First-principles data

## Fe7B3 (P63mc), neutral iron-site vacancy (site 1 of 3), 40-atom simulation cell
OFR2 results
density of states within about 0.4 eV of the Fermi level: 0.667 states/eV per atom
spin polarisation near the Fermi level: -32.11 %
net spin moment of the cell: 54.61 μB
largest spin moment on one atom: 2.316 μB

## Y5Ir3 (P63/mcm), Ni substituting for Ir, 1 in 12
HSE06 hybrid DFT results
density of states within about 0.4 eV of the Fermi level: 0.605 states/eV per atom

## Hf2Pt2Se5Te3 (Pm), neutral fluorine in an interstitial position, 24-atom simulation cell
r²SCAN+D3(BJ) results
density of states within about 0.4 eV of the Fermi level: 0.202 states/eV per atom

## Rb2NbI6 (Fm-3m)
WC results
density of states within about 0.4 eV of the Fermi level: 0.711 states/eV per atom

## TaMo3Se4Te4 (P1)
r²SCAN+rVV10 results
density of states within about 0.4 eV of the Fermi level: 0.325 states/eV per atom

## Fe2Pt5Pd5 (C2/m), neutral iron antisite on the platinum site (next to 2 Fe, 7 Pd and 3 Pt), 36-atom simulation cell
DFT (PBEsol) results
density of states within about 0.4 eV of the Fermi level: 0.966 states/eV per atom
spin polarisation near the Fermi level: -14.77 %
net spin moment of the cell: 29.99 μB
largest spin moment on one atom: 3.267 μB

## La5GaAl2 (I4/mcm)
DFT (PBEsol) results
density of states within about 0.4 eV of the Fermi level: 1.081 states/eV per atom

## SrZnGa2Sn (Imm2), neutral Ga vacancy (5-fold site), 25-atom cell
OFR2 results
density of states within about 0.4 eV of the Fermi level: 0.307 states/eV per atom

## AgAl6 (R-3m)
HSE06 hybrid DFT results
density of states within about 0.4 eV of the Fermi level: 0.292 states/eV per atom

## Mg2Ag3In (Cmmm), neutral carbon in an interstitial position, 36-atom simulation cell
r2SCAN meta-GGA results
density of states within about 0.4 eV of the Fermi level: 0.258 states/eV per atom

## V4C3 (Cmmm), neutral C interstitial, 28-atom cell
HSE06 hybrid DFT results
density of states within about 0.4 eV of the Fermi level: 0.385 states/eV per atom

## WMo2O8 (P-3m1)
r²SCAN+rVV10 results
density of states within about 0.4 eV of the Fermi level: 0.272 states/eV per atom

## FeCo7 (Fm-3m), aluminum dopant on an iron site, 1 of 4 replaced
r2SCAN meta-GGA results
density of states within about 0.4 eV of the Fermi level: 0.663 states/eV per atom
spin polarisation near the Fermi level: -60.94 %
net spin moment of the cell: 57.51 μB
largest spin moment on one atom: 2.904 μB

## Ca2PtNiN (P4/mmm), neutral calcium antisite on the platinum site, 30-atom simulation cell
r²SCAN+rVV10 results
density of states within about 0.4 eV of the Fermi level: 0.438 states/eV per atom

## Sc2MnPt9 (P4/mmm), neutral H interstitial, 24-atom cell
DFT-LDA results
density of states within about 0.4 eV of the Fermi level: 0.660 states/eV per atom
spin polarisation near the Fermi level: 20.66 %
net spin moment of the cell: 7.88 μB
largest spin moment on one atom: 3.591 μB

## Ti2PtCuAl2 (P-6m2)
AM05 results
density of states within about 0.4 eV of the Fermi level: 0.845 states/eV per atom

## Ag4Pt5 (I4/mmm)
HSE06 hybrid DFT results
density of states within about 0.4 eV of the Fermi level: 0.500 states/eV per atom

## Zr6TiBi2 (P-62m)
HSEsol results
density of states within about 0.4 eV of the Fermi level: 0.534 states/eV per atom
shear modulus (Hill average): 51.62 GPa
Young's modulus (Hill average): 133.3 GPa
elastic constant C11: 179.7 GPa
elastic constant C12: 88.79 GPa
elastic constant C13: 79.67 GPa

## FrTl2In (P21/m), neutral In vacancy, 32-atom cell
SG4 results
density of states within about 0.4 eV of the Fermi level: 0.508 states/eV per atom

## Nb5Cr (Cmmm), neutral chromium antisite on the niobium site (site 3 of 3), 24-atom simulation cell
DFT (PBEsol) results
density of states within about 0.4 eV of the Fermi level: 1.239 states/eV per atom

## VHf2TaC4 (R-3m), neutral nitrogen in an interstitial position, 32-atom simulation cell
r2SCAN meta-GGA results
density of states within about 0.4 eV of the Fermi level: 0.306 states/eV per atom

## Ni2AuSe3 (P-3m1)
r2SCAN meta-GGA results
density of states within about 0.4 eV of the Fermi level: 0.336 states/eV per atom

## La2YGaN (P4/mmm)
HSE06 hybrid DFT results
density of states within about 0.4 eV of the Fermi level: 0.372 states/eV per atom

## Ca3Mg7In4 (P-1), barium dopant on a calcium site (18-fold site), 1 of 6 replaced
DFT (PBEsol) results
density of states within about 0.4 eV of the Fermi level: 0.502 states/eV per atom